Simulation summary

an AbA/BcB/CaC/AbA/CaC/AbA-stacked 6-layer WSe₂ (sites labeled bottom to top, uppercase for anions and lowercase for cations) was studied in rev-vdW-DF2 (remark: not checked against measurements), where its mean electrostatic potential at layer 2's atoms minus layer 1's (from the bottom) equals -42.8 mV, its mean electrostatic potential at layer 3's atoms minus layer 2's (from the bottom) equals -53.3 mV, its mean electrostatic potential at layer 4's atoms minus layer 3's (from the bottom) equals -51.4 mV, its mean electrostatic potential at layer 5's atoms minus layer 4's (from the bottom) equals 50.3 mV and its mean electrostatic potential at layer 6's atoms minus layer 5's (from the bottom) equals -61.0 mV.
a MoS₂ multilayer of 6 layers in the AbA BcB CaC BcB CaC BcB stacking order (sites labeled bottom to top, uppercase for anions and lowercase for cations) was studied in r2SCAN+rVV10 (remark: not checked against measurements), where its mean electrostatic potential at layer 2's atoms minus layer 1's (from the bottom) equals -46.3 mV, its electron transfer upward from layer 1 to layer 2 equals 1.66 ×10¹² cm⁻², its mean electrostatic potential at layer 3's atoms minus layer 2's (from the bottom) equals -54.4 mV, its electron transfer upward from layer 2 to layer 3 equals 1.77 ×10¹² cm⁻², its mean electrostatic potential at layer 4's atoms minus layer 3's (from the bottom) equals 54.3 mV and its electron transfer upward from layer 3 to layer 4 equals -1.80 ×10¹² cm⁻².